Q: What does ωB97M-V/SMD//B3LYP-D4 with no outer waters give for [Ce(H3SiO4)(OH)(H2O)6]²⁺(aq) (square antiprismatic, singlet, ligand bound by 1 O, protonated at O ×3; ligand, in any protonation state: silicate)?
A: The highest occupied orbital eigenvalue ε_H is -11.377 eV, the LUMO eigenvalue (state may have diffuse character) is -1.761 eV, the continuum solvation energy is -976.1 kJ mol⁻¹ and the μ (center-of-mass origin) is 19.62 D.